Simulation summary

[BEEF-vdW] Sr4Zr3PbO12 (space group Im-3m) (remark: doubtful): mh* (harmonic average over directions) = 1.368 m0
[DFT-LDA] Bi3SbSe2Te4 (space group R3m): mh* (harmonic average over directions) = 0.296 m0
[DFT (PBEsol)] Li2TlAsO4 (space group I-42m): mh* (harmonic average over directions) = 1.166 m0, Voigt–Reuss–Hill shear modulus = 16.54 GPa, modulus of elasticity (Hill average) = 45.45 GPa, C11 = 93.04 GPa, C12 = 57.28 GPa
[r2SCAN meta-GGA] PbSi4C5 (space group Imm2): mh* (harmonic average over directions) = 0.636 m0
[DFT-LDA] Mg2Zn3CdSe2Te4 (space group C2): mh* (harmonic average over directions) = 0.231 m0
[DFT (PBEsol)] Li2SrSe2 (space group P-3m1): mh* (harmonic average over directions) = 0.508 m0, Voigt–Reuss–Hill shear modulus = 27.00 GPa, modulus of elasticity (Hill average) = 66.06 GPa, C11 = 72.53 GPa, C12 = 19.70 GPa
[r2SCAN meta-GGA] NaSrP (space group P-62m): mh* (harmonic average over directions) = 0.368 m0
[r2SCAN+D3(BJ)] Zn6S2SeTe3 (space group P3m1): mh* (harmonic average over directions) = 0.306 m0
[mBJ] Mg2CdZnSe4 (space group R3m): mh* (harmonic average over directions) = 0.603 m0
[DFT (PBEsol)] K2Tl3InI6 (space group C2) (remark: doubtful): mh* (harmonic average over directions) = 0.602 m0
[TASK] LiNa2CuO2 (space group I4/mmm) (remark: doubtful): mh* (harmonic average over directions) = 3.248 m0
[r2SCAN meta-GGA] MgCaZn3Se5 (space group Imm2): mh* (harmonic average over directions) = 0.897 m0
[r2SCAN+D3(BJ)-ATM] MgZrTiO5 (space group Cmc21) (remark: doubtful): mh* (harmonic average over directions) = 1.190 m0
[HISS] Mg3Zn3S2Te4 (space group P1): mh* (harmonic average over directions) = 0.597 m0, Voigt–Reuss–Hill shear modulus = 21.24 GPa, modulus of elasticity (Hill average) = 55.88 GPa, maximum zone-centre vibrational frequency of the computational cell = 355.3 cm^-1, mixing energy relative to Zn3STe2 and Mg3STe2 in the Imm2 structure = 33.68 meV per atom, polycrystalline Poisson's ratio ν (Hill average) = 0.316
[r2SCAN meta-GGA] Sr2Pb (space group Fm-3m): mh* (harmonic average over directions) = 0.541 m0
[r2SCAN meta-GGA] Ga3BP4 (space group Cm): mh* (harmonic average over directions) = 0.298 m0, Voigt–Reuss–Hill shear modulus = 68.13 GPa, modulus of elasticity (Hill average) = 166.2 GPa, maximum zone-centre vibrational frequency of the computational cell = 611.1 cm^-1, mixing energy relative to BP and GaP in the P63mc structure = 170.0 meV per atom, polycrystalline Poisson's ratio ν (Hill average) = 0.220
[DFT (PBEsol)] K2TeBr3Cl3 (space group Cm): mh* (harmonic average over directions) = 1.465 m0
[rVV10] GaBr2I (space group C2/m): mh* (harmonic average over directions) = 1.060 m0, Voigt–Reuss–Hill shear modulus = 5.76 GPa, modulus of elasticity (Hill average) = 15.29 GPa, polycrystalline Poisson's ratio ν (Hill average) = 0.328, isotropic aggregate VP = 2.264 km/s
[r2SCAN+rVV10] Ba3Lu4O9 (space group R-3): mh* (harmonic average over directions) = 1.502 m0
[AM05] Hg2Mg2S3Se (space group Pmm2): mh* (harmonic average over directions) = 0.336 m0
[DFT (PBEsol)] GaAl2As3 (space group P31m): mh* (harmonic average over directions) = 0.213 m0, Voigt–Reuss–Hill shear modulus = 39.42 GPa, modulus of elasticity (Hill average) = 99.86 GPa, C11 = 129.3 GPa, C12 = 48.57 GPa
[rVV10] CdGa2HfO6 (space group P-3m1) (remark: doubtful): mh* (harmonic average over directions) = 2.091 m0
[r2SCAN meta-GGA] Cs2Na3LiAsP (space group Pm) (remark: doubtful): mh* (harmonic average over directions) = 1.082 m0
[TASK] GeSb2Se4 (space group R-3m): mh* (harmonic average over directions) = 0.191 m0
[DFT (PBEsol)] BaSrMgAs2 (space group Cmc21): mh* (harmonic average over directions) = 0.332 m0, Voigt–Reuss–Hill shear modulus = 25.03 GPa, modulus of elasticity (Hill average) = 62.15 GPa, polycrystalline Poisson's ratio ν (Hill average) = 0.241, isotropic aggregate VP = 4.050 km/s
[r2SCAN+D3(BJ)-ATM] CsSrCO3F (space group P-6m2) (remark: doubtful): mh* (harmonic average over directions) = 2.153 m0
[DFT (PBEsol)] K2TaBiO6 (space group Fm-3m) (remark: doubtful): mh* (harmonic average over directions) = 1.394 m0
[r2SCAN meta-GGA] La5YO9 (space group P3m1) (remark: doubtful): mh* (harmonic average over directions) = 2.524 m0
[DFT-LDA] Al4NP2As (space group P-4m2) (remark: doubtful): mh* (harmonic average over directions) = 0.306 m0
[r2SCAN meta-GGA] SrCaMgPSb (space group Cmc21): mh* (harmonic average over directions) = 0.492 m0
[r2SCAN meta-GGA] ordered Ga0.2Al0.8N (space group I-4) (remark: doubtful): mh* (harmonic average over directions) = 0.643 m0
[PBEsol+SOC] Na2AgScCl6 (space group R-3): mh* (harmonic average over directions) = 1.639 m0